{"compound": "Ba1 Hf1 O6 Sr1 Ti1", "space_group": "P4/nmm, no. 129", "system": "-0.75% biaxial strain in the (001) plane", "method": "DFT-r2SCAN", "calculated minimum direct band gap [eV]": 2.253}
{"compound": "h-BN", "space_group": "P6_3/mmc, no. 194", "system": "-0.5% biaxial strain in the (0001) plane", "method": "TPSS", "electron effective mass [m₀]": 0.52}
{"compound": "fluorite-type SnO2", "method": "rigid-ion Morse (force field)", "total energy with respect to the C2/c structure [meV/atom]": -88.15}
{"compound": "PbZrO2Se", "space_group": "P4/mmm", "method": "DFT-PBEsol", "electron effective mass [m₀]": 0.14}
{"compound": "ordered CdSe0.25S0.75", "space_group": "P-43m, no. 215", "method": "SCAN", "reciprocal of the direction-averaged inverse hole effective mass [m₀]": 0.302}
{"compound": "ordered Hf0.5Zr0.5O2", "space_group": "P-4m2, no. 115", "system": "+1.2% biaxial strain in the (001) plane", "method": "MACE-MPA-0+D3(BJ) (machine-learned potential)", "total energy per atom referenced to zero strain [meV/atom]": 5.603, "mean in-plane stress σ∥ (positive = tensile) [GPa]": 6.497}
{"compound": "Hf1 O6 Si2", "space_group": "C2, no. 5", "method": "PET-MAD-S 1.6 (machine-learned potential)", "volume [Å³ per atom]": 15.1}
{"compound": "Co4 Fe2 Ge1 In1", "space_group": "R-3m, no. 166", "method": "SevenNet-0 (machine-learned potential)", "heat of formation [eV atom⁻¹]": -0.11}
{"compound": "As2 Ga2 In2 P1 Sb1", "space_group": "C2, no. 5", "method": "PBE+D3", "volume [Å³ per atom]": 26.8}
{"compound": "S1 Se1 Ti1", "system": "2D form, +3% biaxial strain in its plane", "method": "DFT (LDA)", "remark": "doubtful", "near-Fermi-level density of states (DOS, window half-width ≈ 0.2 eV) [states/eV per atom]": 0.208}
{"compound": "Ga2 O2 Se1", "space_group": "I4/mmm, no. 139", "method": "DFT (LDA)", "lowest zone-center optical phonon frequency (negative if imaginary) [cm-1]": -89.06}
{"compound": "2H-WSe2", "space_group": "P63/mmc", "experiment": "band gap = 1.2 eV (n-type)", "method": "GW (G0W0@LDA)", "remark": "doubtful", "calculated energy gap [eV]": 1.15}
{"compound": "InBiSb4Se6Te3", "system": "sheet, +2.4% biaxial strain in its plane", "method": "DFT-PBE", "electron effective mass [m₀]": 0.26}
{"compound": "Al2 Bi1 O6 Sc1", "space_group": "I-42m, no. 121", "system": "at 7.5 GPa", "method": "DFT (LDA)", "volume [Å³ per atom]": 9.5}
{"compound": "Bi1 Ca6 N2 Pb1", "space_group": "Fm-3m, no. 225", "method": "PET-OMat-S (machine-learned potential)", "volume [Å³ per atom]": 23.8}
{"compound": "Sc3InAlN5", "space_group": "R3m", "system": "+1% uniaxial strain along [1-100]", "method": "DFT-PBE", "lattice parameter a [Å]": 3.200, "c-axis lattice parameter [Å]": 38.45, "ρ_calc [g cm⁻³]": 5.100, "average nearest-neighbor distance [Å]": 2.216, "minimum distance from Sc to its nearest neighbors [Å]": 2.228, "maximum distance from Sc to its first-shell neighbors [Å]": 2.274}